First-principles data

With r2SCAN+rVV10, we obtain for the reaction C=C + HBr → C(Br)-CH of one molecule with one C=C bond in a-C:H network whose H atomic fraction is 36% (represented by C96H54) (at one 1.34 Å bond picked for a low transition state, with the attacked C bonded to 3 C, and the double bond's other C to 1 H and 2 C at angles of 119° and 126° to the bond, in the product) (remark: the glass is a bond-switching model) an attacked-C Bader charge of 0.03 e, a Bader charge on the other C of the double bond of 0.03 e, a Bader charge on the Br atom of the molecule of -0.23 e and a Bader effective charge of the H atom that undergoes transfer of 0.02 e.